DFT results

Formula  Symmetry  System  Functional  Remark  Result
chalcopyrite CdGeP2  I-42d  +4.5% biaxial strain in the (001) plane, other dimensions held  DFT-r2SCAN  -  E_strained − E_unstrained 41.79 meV per atom; mean biaxial stress (tension positive) 6.081 GPa
Al3B3N5Sb  Cm  at 2.5 GPa  rev-vdW-DF2  -  calculated energy gap 0.00 eV
monoclinic SnGe₅  P2₁/m  ε_biax = +1% in the (001) plane  v2-sregTM  -  near-Fermi-level density of states (DOS, window half-width ≈ 0.4 eV) 0.059 states/eV per atom
monoclinic WSe₃  C2/m  -  PET-MAD-S 1.6 (machine-learned potential)  doubtful  mean atomic volume 23.0 Å³ per atom
tetragonal InIr₄Y₂Ge₃  P-4m2  -  DFT-r2SCAN  -  calculated energy gap 0.00 eV
monoclinic C₂I₄O₂Pt₂  C2/c  -  r2SCAN+D3(BJ)  doubtful  effective mass of electrons 2.34 m₀
Ba3La6CoCu2  P-31m  -  MACE-MPA-0 (machine-learned potential)  -  ΔH_f 0.02 eV/atom
tetragonal Ru₈Ta  I4/mmm  -  SevenNet-0 (machine-learned potential)  -  mean atomic volume 14.6 Å³ per atom
MnRu5Si4  P4/mmm  -  DFT-PBEsol  not the ground state  near-Fermi-level density of states (DOS, window half-width ≈ 0.2 eV) 0.366 states/eV per atom; G_H 116.2 GPa; Hill Young's modulus E_H 304.1 GPa; second-order elastic constant C11 492.3 GPa; second-order elastic constant C12 155.6 GPa; second-order elastic constant C13 156.7 GPa
Ba3Si4  Immm  on the lattice of Ba3Ge4  DFT-PBEsol  -  calculated energy gap 0.00 eV
TaNb3Co2Si4  Cm  -  PET-OMat-S (machine-learned potential)  without LO-TO splitting  highest optical phonon frequency at Γ 484 cm^-1
trigonal Al₆RhRuW₄  P-3m1  -  DFT-r2SCAN  -  ΔH_f -0.33 eV/atom